Calculated properties

We ran r²SCAN+rVV10 on a neutral H interstitial in Co5Se8 [I-4m2] (26-atom cell, Se-rich) and found that its formation energy is 0.05 eV.
When a neutral vacancy on the Ta sublattice (site 3 of 3) in orthorhombic Hf-Ta-Mo compound HfTa5Mo6 [Immm] (24-atom cell, from the pure elements) is calculated with DFT-HSE06 (remark: doubtful: it includes the strain energy of another functional's geometry), the formation energy is 5.30 eV.
When a neutral vacancy on the Na sublattice (site 3 of 4) in monoclinic sodium indium sulfide Na5InS4 [P21/m] (40-atom cell, from the pure elements) is calculated with DFT-PBEsol, the formation energy is 2.87 eV.
When a neutral vacancy on the Rh sublattice in tetragonal lanthanum scandium rhodium silicide LaScRhSi2 [I-4m2] (25-atom cell, from the pure elements) is calculated with DFT-r2SCAN, the formation energy is 2.59 eV.
We ran DFT-r2SCAN on neutral P on the In site in tetragonal In2Ga2PAs3 [P-4m2] (32-atom cell, from the pure elements) and found that its formation energy is 2.69 eV.
When a neutral vacancy on the Ag sublattice (site 4 of 4) in triclinic Ag-Al compound Ag4Al3 [P1] (28-atom cell, Al-rich) is calculated with DFT (LDA) (remark: doubtful: it includes the strain energy of another functional's geometry), the formation energy is 1.02 eV.
We ran r²SCAN+SOC on neutral Ga on the Au site in tetragonal Ba-Au-Ga compound BaAu2Ga2 [I4/mmm] (25-atom cell, from the pure elements) (remark: doubtful: it includes the strain energy of another functional's geometry) and found that its formation energy is 0.15 eV.
When a neutral vacancy on the Se sublattice (site 4 of 4) in monoclinic magnesium lead tin selenide MgPbSn4Se6 [P2/m] (24-atom cell, from the pure elements) is calculated with MS-B86bl, the formation energy is 1.90 eV.
When a neutral vacancy on the Si sublattice (3-fold site) in monoclinic scandium cobalt titanium silicide ScCoTiSi2 [C2/m] (30-atom cell, from the pure elements) is calculated with PET-OMat-S (machine-learned potential), the formation energy is 3.10 eV.
When a neutral vacancy on the Se sublattice (site 2 of 2) in monoclinic PbSnSSe [Cm] (36-atom cell, from the pure elements) is calculated with DFT-r2SCAN (remark: doubtful), the formation energy is 2.14 eV.
We ran DFT-r2SCAN on a neutral Si vacancy in GdCo2Si2 [I4/mmm] (40-atom cell, from the pure elements) (remark: doubtful: it includes the strain energy of another functional's geometry) and found that its formation energy is 3.90 eV.
We ran MS-B86bl on a neutral Pt-on-Cu antisite in Nb5Pt4Cu [P4/mmm] (40-atom cell, from the pure elements) (remark: doubtful: it includes the strain energy of another functional's geometry) and found that its formation energy is -1.75 eV.
We ran DFT-r2SCAN on a neutral vacancy on the Si sublattice (site 4 of 4) in monoclinic Zr3NbSi4C8 [Pm] (32-atom cell, from the pure elements) and found that its formation energy is 3.87 eV.
We ran PET-OMAD-S (machine-learned potential) on a neutral vacancy on the Ga sublattice (site 3 of 5) in tetragonal Ba-Cu-Ga compound Ba2CuGa7 [P4mm] (30-atom cell, from the pure elements) and found that its formation energy is 1.17 eV.
We ran DFT-PBEsol on a neutral vacancy on the In sublattice in cubic Y6In2NO [Fm-3m] (40-atom cell, from the pure elements) and found that its formation energy is 4.09 eV.
When a neutral vacancy on the Ni sublattice (next to 4 B, 4 Fe and 7 Ni) in monoclinic iron nickel boride FeNi3B2 [C2] (36-atom cell, from the pure elements) is calculated with DFT-r2SCAN (remark: doubtful: it includes the strain energy of another functional's geometry), the formation energy is 1.51 eV.